DFT results

Task: estimate the r2SCAN + Boltzmann transport result for N-adsorbed Si-terminated NiSi₂(111) surface of the fluorite phase, 1 N atom per cell (as-cut spacing of 0.78 Å from the top layer to the (Ni) layer below, A = 151 Å² per surface cell) (remark: this method missed its lab check on pure metals).
Answer: diffuseness 1 - p of electron scattering (share of drift momentum lost, 0 if specular) 0.544, added resistivity times thickness per surface of a thick film 16.48 μΩ cm nm, diffuse-scattering cross-section per defect 7.3 Å² and rise in resistivity times thickness over the clean surface's, scaled to one defect per nm² 2.21 μΩ cm nm

Q: What does LAK + Boltzmann transport give for the Al-terminated θ-CuAl₂(110) surface with one Cu adatom per supercell (cut with its top layer 1.35 Å above the next (Al) layer, termination variant 1, 163 Å² surface cell) (remark: the same calculation in r2SCAN missed its lab check on pure metals)?
A: The diffuseness 1 - p of electron scattering (share of drift momentum lost, 0 if specular) is 0.414, the added resistivity times thickness per surface of a thick film (averaged over current directions) is 5.56 μΩ cm nm, the added resistivity times thickness per surface of a thick film (current along [001]) is 4.56 μΩ cm nm, the added resistivity times thickness per surface of a thick film (current along [1-10]) is 6.57 μΩ cm nm, the diffuse-scattering cross-section per defect is 3.8 Å² and the rise in resistivity times thickness over the clean surface's, scaled to one defect per nm² is 0.51 μΩ cm nm.

Q: What does PBEsol + Boltzmann transport give for H adatom on CsCl-type NiAl(110), one per surface cell (cell cross-section parallel to the surface: 93 Å²) (remark: the same calculation in r2SCAN missed its lab check on pure metals)?
A: The diffuseness 1 - p of electron scattering (share of drift momentum lost, 0 if specular) is 0.295, the added resistivity times thickness per surface of a thick film (averaged over current directions) is 4.07 μΩ cm nm, the added resistivity times thickness per surface of a thick film (current along [001]) is 3.56 μΩ cm nm, the added resistivity times thickness per surface of a thick film (current along [1-10]) is 4.56 μΩ cm nm, the diffuse-scattering cross-section per defect is 9.6 Å² and the rise in resistivity times thickness over the clean surface's, scaled to one defect per nm² is 1.32 μΩ cm nm.

Q: What does r2SCAN + Boltzmann transport give for Ta adatom on hcp Ru(0001), one per simulation cell (cell cross-section parallel to the surface: 101 Å²) (remark: this method missed its lab check)?
A: The diffuseness 1 - p of electron scattering (share of drift momentum lost, 0 if specular) is 0.493, the added resistivity times thickness per surface of a thick film is 3.53 μΩ cm nm, the diffuse-scattering cross-section per defect is 46.4 Å² and the rise in resistivity times thickness over the clean surface's, scaled to one defect per nm² is 3.32 μΩ cm nm.

Q: What does r2SCAN + Boltzmann transport give for N-adsorbed fcc Al(100), 1 N atom per simulation cell (cell cross-section parallel to the surface: 128 Å²) (remark: this method missed its lab check)?
A: The diffuseness 1 - p of electron scattering (share of drift momentum lost, 0 if specular) is 0.489, the added resistivity times thickness per surface of a thick film is 5.53 μΩ cm nm, the diffuse-scattering cross-section per defect is 53.1 Å² and the rise in resistivity times thickness over the clean surface's, scaled to one defect per nm² is 6.00 μΩ cm nm.

Q: What does PBEsol + Boltzmann transport give for CsCl-type OsAl(110) with one adsorbed C atom per cell (102 Å² surface cell) (remark: the same calculation in r2SCAN missed its lab check on pure metals; the bare face reconstructs in this cell)?
A: The diffuseness 1 - p of electron scattering (share of drift momentum lost, 0 if specular) is 0.671, the added resistivity times thickness per surface of a thick film (averaged over current directions) is 7.28 μΩ cm nm, the added resistivity times thickness per surface of a thick film (current along [001]) is 3.51 μΩ cm nm, the added resistivity times thickness per surface of a thick film (current along [1-10]) is 11.08 μΩ cm nm, the diffuse-scattering cross-section per defect is 9.5 Å² and the rise in resistivity times thickness over the clean surface's, scaled to one defect per nm² is 1.03 μΩ cm nm.

Q: What does r2SCAN + Boltzmann transport give for Al-terminated D023 Al3Zr(101) with a flat, clean surface (cut with its top layer 0.49 Å above the next (Al) layer, termination variant 1, primitive surface cell) (remark: this method missed its lab check on pure metals)?
A: The diffuseness 1 - p of electron scattering (share of drift momentum lost, 0 if specular) is 0.511, the added resistivity times thickness per surface of a thick film (averaged over current directions) is 24.88 μΩ cm nm, the added resistivity times thickness per surface of a thick film (current along [010]) is 5.78 μΩ cm nm, the added resistivity times thickness per surface of a thick film (current along [10-1]) is 44.22 μΩ cm nm, the diffuseness 1 - p of electron scattering (share of drift momentum lost, 0 if specular) (before relaxation) is 0.516 and the added resistivity times thickness per surface of a thick film (if it were fully diffuse) is 48.68 μΩ cm nm.

Q: What does r2SCAN + Boltzmann transport give for flat (001) face of ZrSi in the CrB structure, with no adatoms or overlayer ((1×1) surface cell) (remark: this method missed its lab check on pure metals)?
A: The diffuseness 1 - p of electron scattering (share of drift momentum lost, 0 if specular) is 0.338, the added resistivity times thickness per surface of a thick film (averaged over current directions) is 17.11 μΩ cm nm, the added resistivity times thickness per surface of a thick film (current along [100]) is 25.12 μΩ cm nm, the added resistivity times thickness per surface of a thick film (current along [010]) is 9.01 μΩ cm nm, the diffuseness 1 - p of electron scattering (share of drift momentum lost, 0 if specular) (before relaxation) is 0.237 and the added resistivity times thickness per surface of a thick film (if it were fully diffuse) is 50.58 μΩ cm nm.

Task: estimate the LAK + Boltzmann transport result for I4/mmm Pt2Si(112) with one adsorbed Cl atom per cell (cell cross-section parallel to the surface: 137 Å²) (remark: the same calculation in r2SCAN missed its lab check on pure metals).
Answer: diffuseness 1 - p of electron scattering (share of drift momentum lost, 0 if specular) 0.844, added resistivity times thickness per surface of a thick film (averaged over current directions) 25.29 μΩ cm nm, added resistivity times thickness per surface of a thick film (current along [11-1]) 21.65 μΩ cm nm, added resistivity times thickness per surface of a thick film (current along [1-10]) 28.91 μΩ cm nm, diffuse-scattering cross-section per defect 5.9 Å² and rise in resistivity times thickness over the clean surface's, scaled to one defect per nm² 1.78 μΩ cm nm

Q: What does PBEsol + Boltzmann transport give for fcc Cu(111) with one surface Cu vacancy per cell (cell cross-section parallel to the surface: 89 Å²) (remark: the same calculation in r2SCAN missed its lab check)?
A: The diffuseness 1 - p of electron scattering (share of drift momentum lost, 0 if specular) is 0.312, the added resistivity times thickness per surface of a thick film is 3.60 μΩ cm nm, the diffuse-scattering cross-section per defect is 9.8 Å² and the rise in resistivity times thickness over the clean surface's, scaled to one defect per nm² is 1.14 μΩ cm nm.

Task: estimate the PBEsol + spin-orbit coupling + Boltzmann transport result for the (100) surface of body-centered cubic tungsten with 8.1 nitrogen atoms per square nanometer randomly deposited and then annealed (arithmetic mean, n = 2 samples, simulation cell 161 Å² in area) (remark: the same calculation in r2SCAN missed its lab check; the bare face reconstructs in this cell).
Answer: diffuseness 1 - p of electron scattering (share of drift momentum lost, 0 if specular) 0.760 and added resistivity times thickness per surface of a thick film 15.36 μΩ cm nm

Task: estimate the PBEsol + Boltzmann transport result for MnP-type PtSi(010) roughened by 0.5 monolayer of its own atoms on random lattice sites (mean of 2 samples, 134 Å² surface cell) (remark: the same calculation in r2SCAN missed its lab check on pure metals).
Answer: diffuseness 1 - p of electron scattering (share of drift momentum lost, 0 if specular) 0.832, added resistivity times thickness per surface of a thick film (averaged over current directions) 24.91 μΩ cm nm, added resistivity times thickness per surface of a thick film (current along [100]) 24.29 μΩ cm nm and added resistivity times thickness per surface of a thick film (current along [001]) 25.55 μΩ cm nm

Task: estimate the LAK + Boltzmann transport result for the Si termination of MnP-type NiSi(001) with atomic O adsorbed at a coverage of one atom per cell (as-cut spacing of 0.59 Å from the top layer to the (Ni) layer below, A = 103 Å² per surface cell) (remark: the same calculation in r2SCAN missed its lab check on pure metals; the bare face reconstructs in this cell; includes a change of the whole surface's reconstruction).
Answer: diffuseness 1 - p of electron scattering (share of drift momentum lost, 0 if specular) 0.709, added resistivity times thickness per surface of a thick film (averaged over current directions) 12.72 μΩ cm nm, added resistivity times thickness per surface of a thick film (current along [010]) 17.79 μΩ cm nm, added resistivity times thickness per surface of a thick film (current along [100]) 7.69 μΩ cm nm, diffuse-scattering cross-section per defect 29.8 Å² and rise in resistivity times thickness over the clean surface's, scaled to one defect per nm² 5.34 μΩ cm nm

Task: estimate the LAK + Boltzmann transport result for D513 Ni2Al3(11-20) under a thin melt-quenched TiN layer (44×10¹⁴ atoms/cm² in the layer, 2-sample average, 135 Å² lateral cell) (remark: the same calculation in r2SCAN missed its lab check on pure metals; a learned potential made the layer; so thin a layer can crystallize, which makes the result depend on the cell).
Answer: diffuseness 1 - p of electron scattering (share of drift momentum lost, 0 if specular) 0.834, added resistivity times thickness per surface of a thick film (averaged over current directions) 26.36 μΩ cm nm, added resistivity times thickness per surface of a thick film (current along [0001]) 33.23 μΩ cm nm and added resistivity times thickness per surface of a thick film (current along [1-100]) 19.48 μΩ cm nm

Q: What does PBEsol + spin-orbit coupling + Boltzmann transport give for fcc Ir(100) with one adsorbed F atom per cell (118 Å² surface cell) (remark: the same calculation in r2SCAN missed its lab check)?
A: The diffuseness 1 - p of electron scattering (share of drift momentum lost, 0 if specular) is 0.398, the added resistivity times thickness per surface of a thick film is 3.06 μΩ cm nm, the diffuse-scattering cross-section per defect is 15.3 Å² and the rise in resistivity times thickness over the clean surface's, scaled to one defect per nm² is 1.17 μΩ cm nm.

Q: What does PBEsol + Boltzmann transport give for C1 (fluorite) CoSi₂(100) with Si termination and O coverage of 15.9 × 10¹⁴ atoms cm⁻² (randomly deposited, annealed) (arithmetic mean, n = 2 samples, simulation cell 113 Å² in area) (remark: the same calculation in r2SCAN missed its lab check on pure metals; the bare face reconstructs in this cell)?
A: The diffuseness 1 - p of electron scattering (share of drift momentum lost, 0 if specular) is 0.812 and the added resistivity times thickness per surface of a thick film is 13.42 μΩ cm nm.